{"compound": "monoclinic SnGe2", "space_group": "Cm", "system": "substitutional antimony on the germanium site (site 6 of 8), 1-in-24 replacement", "method": "HSE06", "density of states within about 0.4 eV of the Fermi level [states/eV per atom]": 0.153}
{"compound": "tetragonal CuPd4Sr2Si3", "space_group": "P-4m2", "system": "neutral antisite copper on the silicon sublattice (5-fold site), 30 atoms per supercell", "method": "HSE06", "density of states within about 0.4 eV of the Fermi level [states/eV per atom]": 0.390}
{"compound": "AgPd5Cd2", "space_group": "I4/mmm", "method": "r²SCAN", "density of states within about 0.4 eV of the Fermi level [states/eV per atom]": 0.579}
{"compound": "InN", "space_group": "I4/mmm", "system": "neutral In vacancy, under -2.4% of biaxial strain in the (001) plane, 32-atom cell", "method": "WC", "density of states within about 0.4 eV of the Fermi level [states/eV per atom]": 0.421}
{"compound": "V3Mo4", "space_group": "R-3", "system": "neutral V vacancy, 28-atom cell", "method": "HSE06", "density of states within about 0.4 eV of the Fermi level [states/eV per atom]": 0.641}
{"compound": "Co4InSn4Pb3", "space_group": "Amm2", "method": "GGA-PBEsol", "density of states within about 0.4 eV of the Fermi level [states/eV per atom]": 0.736, "highest zone-centre vibration of the computed cell [cm⁻¹]": 207.4, "energy of mixing from CoInSn and CoSnPb in the P4/mbm structure [meV/atom]": -0.539}
{"compound": "tetragonal OsMnTa2", "space_group": "P4/mmm", "method": "GGA-PBEsol", "density of states within about 0.4 eV of the Fermi level [states/eV per atom]": 0.828, "spin polarisation near the Fermi level [%]": 19.65, "largest spin moment on one atom [μB]": 0.286}
{"compound": "trigonal Pd2Si", "space_group": "P31m", "method": "LDA", "density of states within about 0.4 eV of the Fermi level [states/eV per atom]": 0.209}
{"compound": "orthorhombic La4AsTe3", "space_group": "Cmmm", "system": "substitutional chlorine on the tellurium site (site 2 of 2), 1-in-12 replacement", "method": "r²SCAN", "density of states within about 0.4 eV of the Fermi level [states/eV per atom]": 0.542}
{"compound": "ZrFe3B2", "space_group": "P6/mmm", "method": "SOGGA", "density of states within about 0.4 eV of the Fermi level [states/eV per atom]": 0.788, "spin polarisation near the Fermi level [%]": -44.15, "largest spin moment on one atom [μB]": 1.195}
{"compound": "Sc3PtGa5", "space_group": "P-62m", "system": "neutral Sc vacancy, 27-atom cell", "method": "HSE06", "density of states within about 0.4 eV of the Fermi level [states/eV per atom]": 0.260}
{"compound": "hexagonal AlCrTi4C2", "space_group": "P-6m2", "system": "substitutional magnesium on the titanium site (site 1 of 2), 6.25% Mg-doped", "method": "TM", "density of states within about 0.4 eV of the Fermi level [states/eV per atom]": 0.623, "spin polarisation near the Fermi level [%]": 11.23, "net spin moment of the cell [μB]": 8.514, "largest spin moment on one atom [μB]": 2.719}
{"compound": "cubic PdGeTe", "space_group": "P213", "system": "neutral antisite tellurium on the germanium sublattice, 24 atoms per supercell", "method": "HSE06", "density of states within about 0.4 eV of the Fermi level [states/eV per atom]": 0.269}
{"compound": "tetragonal In2AgMnTe4", "space_group": "I-42m", "system": "substitutional mercury on the indium site, 1-in-8 replacement", "method": "r²SCAN", "density of states within about 0.4 eV of the Fermi level [states/eV per atom]": 0.272, "spin polarisation near the Fermi level [%]": -59.45, "net spin moment of the cell [μB]": 17.62, "largest spin moment on one atom [μB]": 4.161}
{"compound": "hexagonal Ru3GdB2", "space_group": "P6/mmm", "system": "neutral missing boron atom, 36 atoms per supercell", "method": "r²SCAN", "density of states within about 0.4 eV of the Fermi level [states/eV per atom]": 0.672, "spin polarisation near the Fermi level [%]": 15.39, "net spin moment of the cell [μB]": 38.89, "largest spin moment on one atom [μB]": 6.871}
{"compound": "tetragonal FeCu3S4", "space_group": "I-42m", "system": "substitutional gold on the iron site, 1-in-4 replacement", "method": "SOGGA", "density of states within about 0.4 eV of the Fermi level [states/eV per atom]": 0.652, "spin polarisation near the Fermi level [%]": 10.47, "net spin moment of the cell [μB]": 7.985, "largest spin moment on one atom [μB]": 2.543}